Calculated properties

RuNiTe4 [P21/c, No. 14] was studied in r2SCAN, where its average Bader charge of Ni equals 0.30 e, its average Bader charge of Ru equals -0.04 e and its average Bader charge of Te equals -0.07 e.
C10H8Ag3ClN2O4S2 [C2/c, No. 15] was studied in r2SCAN+rVV10, where its average Bader charge of Ag equals 0.50 e, its average Bader charge of C equals 0.18 e, its average Bader charge of O equals -1.05 e, its average Bader charge of N equals -1.29 e, its average Bader charge of H equals 0.09 e and its average Bader charge of S equals -0.22 e.
Within r2SCAN+rVV10, C24H22O4 [P-1] is found to have an average Bader charge of C of 0.14 e, an average Bader charge of H of 0.06 e and an average Bader charge of O of -1.18 e.
NbBaKSe4 [P21/m, No. 11] was studied in r2SCAN+rVV10, where its average Bader charge of K equals 0.84 e, its average Bader charge of Ba equals 1.47 e, its average Bader charge of Nb equals 1.67 e and its average Bader charge of Se equals -0.99 e.
Within r2SCAN+rVV10, KAgSe [P4/nmm] is found to have an average Bader charge of K of 0.77 e, an average Bader charge of Ag of 0.24 e and an average Bader charge of Se of -1.01 e.
Within r2SCAN+rVV10, NaFr2As [P63/mmc, No. 194] is found to have an average Bader charge of Fr of 0.57 e, an average Bader charge of Na of 0.76 e and an average Bader charge of As of -1.90 e.
PdRh4V3 [Pmma, No. 51] was studied in r2SCAN, where its average Bader charge of V equals 1.11 e, its average Bader charge of Rh equals -0.72 e and its average Bader charge of Pd equals -0.42 e.
La2TiCo16 [R3m] was studied in r2SCAN, where its average Bader charge of La equals 1.39 e, its average Bader charge of Ti equals 1.37 e and its average Bader charge of Co equals -0.26 e.
Pt2SmSi2 [P4/nmm, No. 129] was studied in r2SCAN, where its average Bader charge of Sm equals 1.68 e, its average Bader charge of Pt equals -1.75 e and its average Bader charge of Si equals 0.91 e.
Within r2SCAN, Al2InAg8 [P-1, No. 2] is found to have an average Bader charge of Ag of -0.38 e, an average Bader charge of In of 0.46 e and an average Bader charge of Al of 1.31 e.
AlScSr2Se5 [Cmc21, No. 36] was studied in r2SCAN+rVV10, where its average Bader charge of Sr equals 1.52 e, its average Bader charge of Sc equals 1.81 e, its average Bader charge of Al equals 2.22 e and its average Bader charge of Se equals -1.41 e.
Within r2SCAN, Ga12Au7Ba2 [P-3, No. 147] is found to have an average Bader charge of Ba of 1.29 e, an average Bader charge of Au of -1.06 e and an average Bader charge of Ga of 0.40 e.
Ga4Au3RhCa2 [P-4m2, No. 115] was studied in r2SCAN, where its average Bader charge of Ca equals 1.45 e, its average Bader charge of Rh equals -0.62 e, its average Bader charge of Au equals -1.19 e and its average Bader charge of Ga equals 0.32 e.
Ta5ZrC6 [C2/m, No. 12] was studied in r2SCAN, where its average Bader charge of Zr equals 1.96 e, its average Bader charge of Ta equals 2.01 e and its average Bader charge of C equals -2.00 e.
Sn5Mg7 [C2/m, No. 12] was studied in r2SCAN, where its average Bader charge of Mg equals 1.49 e and its average Bader charge of Sn equals -2.08 e.
ZnIrNiY2 [Imm2, No. 44] was studied in r2SCAN, where its average Bader charge of Y equals 1.60 e, its average Bader charge of Ni equals -0.96 e, its average Bader charge of Ir equals -1.98 e and its average Bader charge of Zn equals -0.27 e.
Ga(IO3)3 [P63] was studied in r2SCAN, where its average Bader charge of Ga equals 2.08 e, its average Bader charge of I equals 2.72 e and its average Bader charge of O equals -1.14 e.
Within r2SCAN+rVV10, BiSnAu2Ba [P21/m, No. 11] is found to have an average Bader charge of Ba of 1.33 e, an average Bader charge of Au of -0.89 e, an average Bader charge of Sn of 0.39 e and an average Bader charge of Bi of 0.06 e.
Ti3Ir2Pt [Cmmm] was studied in r2SCAN, where its average Bader charge of Ti equals 1.49 e, its average Bader charge of Ir equals -1.48 e and its average Bader charge of Pt equals -1.52 e.
Li4Mn3Ti3Sn2O16 [Cm] was studied in r2SCAN+U, where its average Bader charge of Li equals 0.90 e, its average Bader charge of Mn equals 1.72 e, its average Bader charge of Ti equals 2.37 e, its average Bader charge of Sn equals 2.56 e and its average Bader charge of O equals -1.31 e.
Within r2SCAN+rVV10, C14H12CdN4OS2 [C2/c, No. 15] is found to have an average Bader charge of Cd of 1.25 e, an average Bader charge of C of 0.19 e, an average Bader charge of O of -1.19 e, an average Bader charge of N of -1.30 e, an average Bader charge of H of 0.19 e and an average Bader charge of S of 0.11 e.
Within r2SCAN, SnRu [Pm-3m, No. 221] is found to have an average Bader charge of Ru of -0.64 e and an average Bader charge of Sn of 0.64 e.
Within r2SCAN, InTa6Cl18 [R-3] is found to have an average Bader charge of In of 1.76 e, an average Bader charge of Ta of 1.51 e and an average Bader charge of Cl of -0.60 e.
Within r2SCAN+rVV10, SrAtF [P4/nmm] is found to have an average Bader charge of Sr of 1.62 e, an average Bader charge of At of -0.74 e and an average Bader charge of F of -0.88 e.